First-principles data

crystal & space group & method & mean net atomic charge of Hf from Bader analysis [e] & mean net atomic charge of C from Bader analysis [e] & mean net atomic charge of N from Bader analysis [e] \\
\hline
Hf8C3N2 & C2/m & r²SCAN & 1.37 & -2.32 & -2.00 \\